At the r2SCAN meta-GGA level, Mg3TiC (space group No. 123) shows a density ρ of 2.62 g cm⁻³, a signed distance to the hull of all other phases (positive above) of 193 meV per atom, a cohesive energy of the solid of 3.69 eV atom⁻¹ and a density of states at the Fermi energy of 0.27 per eV per atom.
At the r2SCAN meta-GGA level, BaMg5 (space group P6/mmm) shows a density ρ of 2.45 g cm⁻³, a signed distance to the hull of all other phases (positive above) of 8 meV per atom, a cohesive energy of the solid of 1.84 eV atom⁻¹ and a density of states at the Fermi energy of 0.56 per eV per atom.
At the r2SCAN meta-GGA level, MoCoB4 (space group Pmma) shows a density ρ of 6.38 g cm⁻³, a cohesive energy of the solid of 6.00 eV atom⁻¹ and a density of states at the Fermi energy of 0.268 per eV per atom.
According to r2SCAN meta-GGA, SnWO4 (space group No. 40) has a density ρ of 7.37 g cm⁻³ and a cohesive energy of the solid of 5.73 eV atom⁻¹.
According to r²SCAN+rVV10, Na2S (space group No. 194) has a density ρ of 2.19 g cm⁻³, a signed distance to the hull of all other phases (positive above) of 86 meV per atom and a cohesive energy of the solid of 2.97 eV atom⁻¹. As measured, Na2S (Fm-3m) has a cohesive energy of 2.94 eV per atom (heats of formation). As measured, Na2S (cubic, Fm-3m) has a density of 1.856 g/cm³ (287 K).
At the vdW-DF3-opt2 level, RePS (space group No. 31) shows a density ρ of 9.05 g cm⁻³, a signed distance to the hull of all other phases (positive above) of 64 meV per atom and a density of states at the Fermi energy of 0.08 per eV per atom.
According to r²SCAN+rVV10, ordered Na0.5Li0.5NbO3 (space group No. 146) has a density ρ of 4.59 g cm⁻³, a signed distance to the hull of all other phases (positive above) of 18 meV per atom and a cohesive energy of the solid of 6.13 eV atom⁻¹.
According to r2SCAN meta-GGA, Cs3BO3 (space group No. 55) has a density ρ of 4.77 g cm⁻³, a signed distance to the hull of all other phases (positive above) of 6 meV per atom and a cohesive energy of the solid of 4.44 eV atom⁻¹.